According to GGA-PBE, a (11-20) film of Ga2AlP2Sb (about 8 Å thick (on the ordered crystal's own axes)) has an electron affinity (EA) of 3.95 eV. According to r2SCAN+D3(BJ)-ATM, a 2D slab of monoclinic Al2InGaTeSe3 [Cm] (4 ML) (remark: doubtful) has an electron affinity (EA) of 4.65 eV. At the HSEsol level, Bi_Ti in a sheet of ZrTiP2Cl2 (1-in-6 replacement) (remark: doubtful) shows an electron affinity (EA) of 5.40 eV. At the HSE06@PBE level, a (110)-oriented surface of InP (indium(III) phosphide) (10.4 Å thin film) shows an electron affinity (EA) of 3.94 eV. When it is measured, the electron affinity is 4.38 eV (single crystal, (110) face, photoelectric threshold minus gap).